We ran HSE06 on K2Au2TiSe4 (C222) and found that its cell volume per atom is 27.5 Å³/atom. We ran HSE06 on Na3SbF6 (#146) and found that its cell volume per atom is 14.6 Å³/atom. We ran MACE-MPA-0 (machine-learned potential) on LaZn2GaAl (Imm2) (-0.5% biaxial strain in the (001) plane) and found that its cell volume per atom is 20.0 Å³/atom. We ran PBEsol on K2PbCl4 (#12) (ε_biax = +0.8% in the (001) plane) and found that its cell volume per atom is 30.8 Å³/atom.